Task: estimate the PBE+D3(BJ) result for a freestanding sheet of 6H-CdI2 in P-3m1 (4 layers).
Answer: electron affinity χ 4.04 eV

Task: estimate the PET-OMat-S (machine-learned potential) result for the (100) face of orthorhombic SnSi2CGe2 in Imm2 (5.4 Å film).
Answer: γ_surf 0.64 J/m^2

Q: What does PW91 give for the (100) face of tetragonal Co2NiSi6 in I4/mmm (7.5 Å film) (remark: doubtful: it includes the strain energy of another functional's geometry)?
A: The γ_surf is 1.50 J/m^2.

Q: What does PBEsol give for the (001) face of monoclinic Ir2SbAsS2 in P21 (11.8 Å film)?
A: The electron affinity χ is 4.60 eV.

Task: estimate the HSE06@PBE result for the (10-10) face of 2H-SiC (5.4 Å film, hydrogen-capped).
Answer: electron affinity χ 1.21 eV

Q: What does PBE give for the (100) surface of NaLiC2 in Imm2 (8.1 Å film)?
A: The electron affinity χ is 0.99 eV.

Q: What does rev-vdW-DF2 give for monoclinic Sn8Se7S in Cm?
A: The ΔHf is -0.49 eV atom⁻¹.

Task: estimate the r²SCAN+D3(BJ) result for a sheet of BiTeCl in P63mc (1 layer) (remark: doubtful).
Answer: electron affinity χ 4.89 eV

Q: What does MACE-MPA-0 (machine-learned potential) give for a neutral interstitial H atom in tetragonal Y3Au2 in P4/mbm (30-atom cell, Au-rich)?
A: The energy of formation is -0.96 eV.

Q: What does PBE give for the (11-20) face of rhombohedral In2PSb in R3m (4.4 Å film)?
A: The calculated Eg (direct) is 1.733 eV.

Q: What does LDA give for the (101) face of tetragonal RhCo2Pt3 in P4/mmm (10.6 Å film)?
A: The vacuum work function is 5.03 eV.

Task: estimate the PBE result for the (100) surface of Al2AsSb in P-4m2 (14.8 Å film).
Answer: γ_surf 0.59 J/m^2

Q: What does PBEsol give for hexagonal CoCu in P-6m2?
A: The net spin moment is 0.77 μ_B/atom.

Task: estimate the PBE result for KNaSe in F-43m.
Answer: polycrystalline shear modulus in the Voigt-Reuss-Hill approximation 6.88 GPa, VRH-averaged elastic modulus E 18.43 GPa and mixing enthalpy with respect to Fm-3m K2Se and Fm-3m Na2Se 49.98 meV per atom

Task: estimate the PBEsol result for the (100) face of orthorhombic Cs2CuNbSe4 in Fddd (7.2 Å film).
Answer: γ_surf 0.86 J/m^2

Q: What does PET-OMat-S (machine-learned potential) give for the (001) face of orthorhombic Co2Ni3 in Immm (6.1 Å film)?
A: The γ_surf is 2.63 J/m^2.